At the PET-OMAD-S (machine-learned potential) level, monoclinic Ti-Al compound TiAl7 [#10] shows an enthalpy of formation of -0.13 eV per atom.
At the HSE06 level, cubic Co2Sn3Ge (cobalt tin germanide) [#224] shows an enthalpy of formation of 0.14 eV per atom.